DFT (PBEsol) run on TiC (Fm-3m), randomly placed Ti vacancies, 12.0 per 100 lattice sites, or 24% of the Ti sites (remark: many defects may have changed form on relaxing; some light atoms bonded to each other; not fully relaxed) finished: root-mean-square displacement of the atoms from their lattice sites = 0.65 Å, largest principal strain against the perfect crystal at equal volume (in any cell, uncertain by up to 2 points) = 1.7 %
DFT (PBEsol) run on NiSi (Pnma, #62), C atoms dispersed at random in the lattice interstices, 3.1 per 100 lattice sites, begun on the site that a learned potential chose (remark: the interstitials may not be on their most stable site; many defects may have changed form on relaxing) finished: root-mean-square displacement of the atoms from their lattice sites = 0.24 Å, largest principal strain against the perfect crystal at equal volume (in any cell, uncertain by up to 2 points) = 2.8 %, mean number of Si neighbors of an interstitial = 3.6, mean number of Ni neighbors of an interstitial = 2
DFT (PBEsol) run on ScSi (Cmcm, #63), vacancies created by randomly removing Si atoms, 6.2 per 100 lattice sites, or 12% of the Si sites finished: root-mean-square displacement of the atoms from their lattice sites = 0.05 Å, largest principal strain against the perfect crystal at equal volume (in any cell, uncertain by up to 2 points) = 1.2 %
DFT (PBEsol) run on Ir (Fm-3m, #225), phosphorus atoms randomly occupying iridium lattice sites, 2.9 per 100 lattice sites finished: root-mean-square displacement of the atoms from their lattice sites = 0.08 Å, largest principal strain against the perfect crystal at equal volume (in any cell, uncertain by up to 2 points) = 0.2 %
DFT (PBEsol) run on Al3Ir (P6_3/mmc, #194), aluminum atoms randomly occupying iridium lattice sites, 6.2 per 100 lattice sites, or 25% of the Ir sites (remark: the perfect host distorts too; the lattice partly rebuilt itself on relaxing; a cell changed shape, which a film might not allow) finished: root-mean-square displacement of the atoms from their lattice sites = 0.56 Å, largest principal strain against the perfect crystal at equal volume (in any cell, uncertain by up to 2 points) = 3.1 %
DFT (PBEsol) run on Ru (P6_3/mmc, #194), aluminum atoms randomly occupying ruthenium lattice sites, 12.0 per 100 lattice sites finished: root-mean-square displacement of the atoms from their lattice sites = 0.04 Å, largest principal strain against the perfect crystal at equal volume (in any cell, uncertain by up to 2 points) = 0.7 %
DFT (PBEsol) run on W (Im-3m, #229), phosphorus atoms randomly occupying tungsten lattice sites, 12.0 per 100 lattice sites finished: root-mean-square displacement of the atoms from their lattice sites = 0.13 Å, largest principal strain against the perfect crystal at equal volume (in any cell, uncertain by up to 2 points) = 0.8 %
DFT (PBEsol) run on RhAl (Pm-3m), randomly placed Al atoms on Rh sites, 6.1 per 100 lattice sites, or 12% of the Rh sites finished: root-mean-square displacement of the atoms from their lattice sites = 0.07 Å, largest principal strain against the perfect crystal at equal volume (in any cell, uncertain by up to 2 points) = 0.4 %
DFT (PBEsol) run on ScAl (Pm-3m, #221), vacancies created by randomly removing Sc atoms, 6.1 per 100 lattice sites, or 12% of the Sc sites finished: root-mean-square displacement of the atoms from their lattice sites = 0.26 Å, largest principal strain against the perfect crystal at equal volume (in any cell, uncertain by up to 2 points) = 0.7 %
DFT (PBEsol) run on NiAl (Pm-3m), randomly placed Al vacancies, 11.8 per 100 lattice sites, or 24% of the Al sites (remark: many defects may have changed form on relaxing; not fully relaxed) finished: root-mean-square displacement of the atoms from their lattice sites = 0.24 Å, largest principal strain against the perfect crystal at equal volume (in any cell, uncertain by up to 2 points) = 2.4 %
DFT (PBEsol) run on RuSi (Pm-3m), randomly placed Si vacancies, 2.8 per 100 lattice sites, or 6% of the Si sites finished: root-mean-square displacement of the atoms from their lattice sites = 0.05 Å, largest principal strain against the perfect crystal at equal volume (in any cell, uncertain by up to 2 points) = 0.1 %
DFT (PBEsol) run on Os2Al3 (I4/mmm, #139), osmium atoms randomly occupying aluminum lattice sites, 6.0 per 100 lattice sites, or 10% of the Al sites, begun with parallel moments finished: root-mean-square displacement of the atoms from their lattice sites = 0.09 Å, largest principal strain against the perfect crystal at equal volume (in any cell, uncertain by up to 2 points) = 1.7 %
DFT (PBEsol) run on TaN (P-6m2, #187), silicon atoms randomly occupying tantalum lattice sites, 11.8 per 100 lattice sites, or 24% of the Ta sites (remark: many defects may have changed form on relaxing) finished: root-mean-square displacement of the atoms from their lattice sites = 0.33 Å, largest principal strain against the perfect crystal at equal volume (in any cell, uncertain by up to 2 points) = 2.6 %
DFT (PBEsol) run on Mo3Si (Pm-3n), randomly placed Si vacancies, 3.1 per 100 lattice sites, or 12% of the Si sites finished: root-mean-square displacement of the atoms from their lattice sites = 0.03 Å, largest principal strain against the perfect crystal at equal volume (in any cell, uncertain by up to 2 points) = 0.1 %
DFT (PBEsol) run on Al3Sc (Pm-3m, #221), N atoms dispersed at random in the lattice interstices, 2.9 per 100 lattice sites finished: root-mean-square displacement of the atoms from their lattice sites = 0.04 Å, largest principal strain against the perfect crystal at equal volume (in any cell, uncertain by up to 2 points) = 0.4 %, mean number of Al neighbors of an interstitial = 4, mean number of Sc neighbors of an interstitial = 2
DFT (PBEsol) run on WSi2 (I4/mmm), randomly placed Ge atoms on Si sites, 3.2 per 100 lattice sites, or 5% of the Si sites finished: root-mean-square displacement of the atoms from their lattice sites = 0.02 Å, largest principal strain against the perfect crystal at equal volume (in any cell, uncertain by up to 2 points) = 0.1 %
DFT (PBEsol) run on CuAl2 (I4/mcm, #140), O atoms dispersed at random in the lattice interstices, 6.2 per 100 lattice sites finished: root-mean-square displacement of the atoms from their lattice sites = 0.11 Å, largest principal strain against the perfect crystal at equal volume (in any cell, uncertain by up to 2 points) = 2.0 %, mean number of Al neighbors of an interstitial = 4
DFT (PBEsol) run on TiAl (P4/mmm, #123), O atoms dispersed at random in the lattice interstices, 2.9 per 100 lattice sites finished: root-mean-square displacement of the atoms from their lattice sites = 0.06 Å, largest principal strain against the perfect crystal at equal volume (in any cell, uncertain by up to 2 points) = 0.3 %, mean number of Al neighbors of an interstitial = 1.3, mean number of Ti neighbors of an interstitial = 4
DFT (PBEsol) run on Rh (Fm-3m, #225), aluminum atoms randomly occupying rhodium lattice sites, 5.8 per 100 lattice sites finished: root-mean-square displacement of the atoms from their lattice sites = 0.02 Å, largest principal strain against the perfect crystal at equal volume (in any cell, uncertain by up to 2 points) = 0.1 %
DFT (PBEsol) run on ZrN (Fm-3m), randomly placed O atoms on N sites, 5.8 per 100 lattice sites, or 12% of the N sites finished: root-mean-square displacement of the atoms from their lattice sites = 0.04 Å, largest principal strain against the perfect crystal at equal volume (in any cell, uncertain by up to 2 points) = 0.2 %
DFT (PBEsol) run on Cu3Al (Pmmn), randomly placed Al atoms on Cu sites, 6.2 per 100 lattice sites, or 8% of the Cu sites finished: root-mean-square displacement of the atoms from their lattice sites = 0.07 Å, largest principal strain against the perfect crystal at equal volume (in any cell, uncertain by up to 2 points) = 1.2 %
DFT (PBEsol) run on TaSi2 (P6222), randomly placed Si vacancies, 12.2 per 100 lattice sites, or 18% of the Si sites finished: root-mean-square displacement of the atoms from their lattice sites = 0.27 Å, largest principal strain against the perfect crystal at equal volume (in any cell, uncertain by up to 2 points) = 0.8 %
DFT (PBEsol) run on Al3Nb (I4/mmm, #139), niobium atoms randomly occupying aluminum lattice sites, D022 structure, 6.2 per 100 lattice sites, or 8% of the Al sites finished: root-mean-square displacement of the atoms from their lattice sites = 0.06 Å, largest principal strain against the perfect crystal at equal volume (in any cell, uncertain by up to 2 points) = 0.9 %
DFT (PBEsol) run on Al5W (P6_322, #182), vacancies created by randomly removing W atoms, 6.2 per 100 lattice sites, or 38% of the W sites finished: root-mean-square displacement of the atoms from their lattice sites = 0.06 Å, largest principal strain against the perfect crystal at equal volume (in any cell, uncertain by up to 2 points) = 1.2 %